Simulation summary

* Y3TaO7 (P1, no. 1): r2SCAN shifted to the HSE06 gap refractive index at 589 nm at 17° to the c axis 1.97, real part of the refractive index at 589 nm with the electric field 45° off the b axis 2.03, principal refractive index at 589 nm (10° from a) 2.04
* KH2PO3S (Cm, no. 8): r2SCAN shifted to the HSE06 gap principal refractive index at 589 nm (34° from a) 1.63, refractive index along the b axis at 589 nm 1.65, refractive index at 589 nm at 14° to the c axis 1.78